Simulation summary

We ran a mean-field microkinetic model on optB88-vdW//rev-vdW-DF2 (worse than guessing on published processes) on thermal ALD of Rh on Rh(111) using CpRh(COD) and CH3CH2OH (doses: 10 Pa for 2 s then 100 Pa for 10 s, with 5 s purges, cod: 1,5-cyclooctadiene) (remark: this model missed its lab check; the model has no sink for the precursor's carbon, so any that stays limits growth; no growth of Rh, with solid C favoured; that may be false, as this functional puts deposition too far uphill) and found that its net Rh GPC at 100 °C is 0.00 atoms/nm², its net Rh GPC at 200 °C is 0.00 atoms/nm², its net Rh GPC at 300 °C is 0.00 atoms/nm² and its net Rh GPC at 400 °C is 0.00 atoms/nm².